DFT results

1. ferroelectric orthorhombic hafnium oxide, zirconium-oxygen pair (Zr_{Hf}–O_{i}), charge -1, spin 1/2, about C1 symmetry, nucleus: O with 1 O at 2.00 Å and 4 Hf at 2.07 to 2.88 Å, part of the defect and with the most spin: DD-PBE0 on HSE06 geometries (remark: this charge is never the stable one; the electron may be partly the host's own) isotropic ¹⁷O hyperfine coupling a -60.7 MHz, axial ¹⁷O hyperfine coupling b (A∥ = a + 2b) -89.6 MHz, quadrupole coupling eQVzz/h of ¹⁷O -8.20 MHz, net spin on the atom (in its Voronoi cell) 0.544 electrons
2. α-Al2O3 (R-3c), Hf on Al's site next to Y on Al's site, charge 0, spin 1/2, about C3 symmetry, nucleus: O with 2 Al at 1.83 to 1.85 Å, 1 Hf at 2.14 Å and 1 Y at 2.28 Å, 2.14 Å from the atom with the most spin, mean of 3 alike: DD-PBE0 on HSE06 geometries isotropic ¹⁷O hyperfine coupling a -6.23 MHz, axial ¹⁷O hyperfine coupling b (A∥ = a + 2b) -3.98 MHz, quadrupole coupling eQVzz/h of ¹⁷O -3.35 MHz, net spin on the atom (in its Voronoi cell) 0.047 electrons
3. MgO (Fm-3m), N on O's site next to Ti on Mg's site, charge 0, spin 1/2, about C4v symmetry, nucleus: O with 5 Mg at 2.09 to 2.14 Å and 1 Ti at 2.13 Å, 2.13 Å from the atom with the most spin, mean of 4 alike: hybrid DFT (HSE06) isotropic ¹⁷O hyperfine coupling a 1.07 MHz, axial ¹⁷O hyperfine coupling b (A∥ = a + 2b) -3.68 MHz, quadrupole coupling eQVzz/h of ¹⁷O -0.62 MHz, field-gradient asymmetry η 0.41, net spin on the atom (in its Voronoi cell) 0.028 electrons, net p spin on the atom (in its PAW sphere) 0.009 electrons
4. rutile titanium dioxide, technetium dopant on a titanium site, charge -2, spin 3/2, about Cs symmetry, nucleus: O with 2 Ti at 1.93 to 1.95 Å and 1 Tc at 2.00 Å, 2.0 Å from the atom with the most spin: hybrid DFT (HSE06) (remark: this charge is never the stable one) isotropic ¹⁷O hyperfine coupling a 1.12 MHz, axial ¹⁷O hyperfine coupling b (A∥ = a + 2b) 1.26 MHz, quadrupole coupling eQVzz/h of ¹⁷O -2.29 MHz, field-gradient asymmetry η 0.80, net spin on the atom (in its Voronoi cell) 0.067 electrons, net p spin on the atom (in its PAW sphere) 0.020 electrons
5. zircon (ZrSiO4), yttrium dopant on a zirconium site, charge +1, spin 1, about C1 symmetry, nucleus: O with 1 Si at 1.66 Å and 2 Zr at 2.22 to 2.28 Å, 2.45 Å from the atom with the most spin: r²SCAN on HSE06 geometries (remark: in a test radical the isotropic part was over 25% off the all-electron value) isotropic ¹⁷O hyperfine coupling a -21.6 MHz, axial ¹⁷O hyperfine coupling b (A∥ = a + 2b) -21.0 MHz
6. m-zirconia, fluorine-fluorine pair (F_{O}–F_{i}), charge +1, spin 1/2, on the O site with 3 Zr at a mean 2.09 Å, about C1 symmetry, nucleus: O with 3 Zr at 2.06 to 2.16 Å, 2.45 Å from the atom with the most spin: PBEsol on HSE06 geometries isotropic ¹⁷O hyperfine coupling a -16.1 MHz, axial ¹⁷O hyperfine coupling b (A∥ = a + 2b) -23.5 MHz, quadrupole coupling eQVzz/h of ¹⁷O -2.11 MHz, net spin on the atom (in its Voronoi cell) 0.150 electrons
7. HfSiO4 (I41/amd), La on Hf's site next to interstitial H, charge -1, spin 1/2, about C1 symmetry, nucleus: O with 1 Si at 1.61 Å, 1 Hf at 2.11 Å and 1 La at 2.34 Å, 2.0 Å from the atom with the most spin: r²SCAN on HSE06 geometries (remark: this charge is never the stable one; in a test radical the isotropic part was over 25% off the all-electron value) isotropic ¹⁷O hyperfine coupling a -57.6 MHz, axial ¹⁷O hyperfine coupling b (A∥ = a + 2b) -12.3 MHz
8. quartz (silica) (P3221), tellurium dopant on an oxygen site, charge +1, spin 1/2, about C1 symmetry, nucleus: O with 2 Si at 1.59 to 1.63 Å, 3.19 Å from the atom with the most spin: hybrid DFT (HSE06) isotropic ¹⁷O hyperfine coupling a -1.03 MHz, axial ¹⁷O hyperfine coupling b (A∥ = a + 2b) -2.58 MHz, quadrupole coupling eQVzz/h of ¹⁷O -5.23 MHz, field-gradient asymmetry η 0.27, net spin on the atom (in its Voronoi cell) 0.017 electrons, net p spin on the atom (in its PAW sphere) 0.011 electrons
9. HZO (HfZrO4) (Pc), lanthanum-yttrium pair (La_{Hf}–Y_{Zr}), polar orthorhombic phase, Hf and Zr in alternate (001) planes, charge -1, spin 1/2, about C1 symmetry, nucleus: O with 2 Hf at 2.13 to 2.20 Å, 1 Zr at 2.27 Å and 1 O at 2.28 Å, with the most spin: r²SCAN on HSE06 geometries (remark: this charge is never the stable one; the defect's images may have set the spin's place; in a test radical the isotropic part was over 25% off the all-electron value) isotropic ¹⁷O hyperfine coupling a -80.3 MHz, axial ¹⁷O hyperfine coupling b (A∥ = a + 2b) -80.4 MHz
10. beta-gallium oxide, beryllium-indium pair (Be_{Ga}–In_{Ga}), charge +1, spin 1, on the Ga site with 4 O at a mean 1.84 Å and the Ga site with 6 O at a mean 2.00 Å, about C1 symmetry, nucleus: O with 3 Ga at 1.87 to 2.00 Å, 4.55 Å from the atom with the most spin: PBEsol on HSE06 geometries isotropic ¹⁷O hyperfine coupling a -16.8 MHz, axial ¹⁷O hyperfine coupling b (A∥ = a + 2b) -19.4 MHz, quadrupole coupling eQVzz/h of ¹⁷O 1.34 MHz, net spin on the atom (in its Voronoi cell) 0.243 electrons
11. C-type yttrium oxide, calcium-silicon pair (Ca_{Y}–Si_{Y}), charge -1, spin 1/2, on the Y site with 6 O at a mean 2.28 Å and the Y site with 6 O at a mean 2.28 Å, about C1 symmetry, nucleus: O with 4 Y at 2.22 to 2.37 Å, 2.37 Å from the atom with the most spin: PBEsol on HSE06 geometries (remark: this charge is never the stable one) isotropic ¹⁷O hyperfine coupling a -15.7 MHz, axial ¹⁷O hyperfine coupling b (A∥ = a + 2b) -2.49 MHz, quadrupole coupling eQVzz/h of ¹⁷O -0.87 MHz, net spin on the atom (in its Voronoi cell) 0.053 electrons
12. rutile germanium dioxide (P42/mnm), chromium dopant on a germanium site, charge +1, spin 1/2, about D2h symmetry, nucleus: O with 3 Ge at 1.88 to 1.90 Å, 3.44 Å from the atom with the most spin, mean of 4 alike: r²SCAN on HSE06 geometries (remark: in a test radical the isotropic part was over 25% off the all-electron value) isotropic ¹⁷O hyperfine coupling a -3.14 MHz, axial ¹⁷O hyperfine coupling b (A∥ = a + 2b) -0.86 MHz
13. hexagonal lanthanum oxide, cobalt dopant on a lanthanum site, charge +3, spin 5/2, about Cs symmetry, nucleus: O with 1 Co at 1.79 Å and 3 La at 2.65 to 3.21 Å, 1.79 Å from the atom with the most spin: DD-PBE0 on HSE06 geometries (remark: a lower, rearranged state exists) isotropic ¹⁷O hyperfine coupling a -13.4 MHz, axial ¹⁷O hyperfine coupling b (A∥ = a + 2b) 2.28 MHz, quadrupole coupling eQVzz/h of ¹⁷O 1.84 MHz, net spin on the atom (in its Voronoi cell) 0.464 electrons
14. zincite (zinc oxide), technetium dopant on a zinc site, charge +3, spin 1, about C3v symmetry, nucleus: O with 1 Tc at 1.98 Å and 3 Zn at 2.09 Å, 1.98 Å from the atom with the most spin: DD-PBE0 on HSE06 geometries isotropic ¹⁷O hyperfine coupling a -3.19 MHz, axial ¹⁷O hyperfine coupling b (A∥ = a + 2b) 4.95 MHz, quadrupole coupling eQVzz/h of ¹⁷O -2.62 MHz, net spin on the atom (in its Voronoi cell) 0.110 electrons